Compound & Space group & System & Theory & Remark & Result \\
\hline
FeNiB & Ima2 & (010) surface, 10.0 Å film & PBEsol & - & net moment 0.83 μB per atom \\
CuPt-type AsGa2Sb(11-20) slab & - & 4.2 Å film & r2SCAN & - & ionization potential 5.22 eV \\
SnBiSbTe4 & - & sheet & PBE & - & ionization potential 4.89 eV \\
GeSi2Sn(11-20) slab & P3m1 & 8.2 Å film, hydrogen-capped & HSEsol & - & ionization potential 5.13 eV \\
SSeZr & P-3m1 & 2D slab, 1 layer & LDA (VWN) & - & calculated smallest direct gap 1.150 eV \\
tantalum niobium nitride Ta2NbN3 & P-6 & - & r2SCAN & - & density of states within about 0.4 eV of the Fermi level 0.110 states/eV per atom \\
rock-salt HfC & Fm-3m & (110) surface, 9.7 Å film & LDA & - & density of states within about 0.2 eV of the Fermi level 0.318 states/eV per atom \\
C2SiTi & P3m1 & neutral C self-interstitial, under +2% of biaxial strain in the (0001) plane (on the ordered crystal's own axes), 32-atom cell & PBEsol & - & largest shift of a host atom 0.458 Å \\
VNbC2 & P-6m2 & (11-20) surface, 4.4 Å film & PET-OMat-S (machine-learned potential) & - & surface energy 2.46 J/m² \\
Fe2Co3Ga intermetallic & P4/mmm & (110) surface, 4.0 Å film & PBEsol & - & net moment 1.56 μB per atom \\
PtS & P42/mmc & (101) surface, 9.0 Å film & PBEsol & - & ionization potential 5.42 eV \\
GeSiC & Imm2 & (010) surface, 3.4 Å film & PBEsol & - & ionization potential 3.77 eV \\
titanium tantalum niobium nitride TiTa2Nb2N5 & C2/m & O on the N site (next to 2 Nb, 3 Ta and 1 Ti), 20% O & LDA+U & - & density of states within about 0.4 eV of the Fermi level 0.344 states/eV per atom \\
ZnSnN2 & Pca21 & (100) surface, 11.8 Å film & r2SCAN & doubtful: it includes the strain energy of another functional's geometry & surface energy 1.33 J/m² \\
cuprite (Cu2O) & - & (111) surface, 9.8 Å film & PBEsol & - & surface energy 0.90 J/m² \\
Al2GaInSe3Te & Cm & - & optB88-vdW & - & calculated smallest direct gap 1.127 eV \\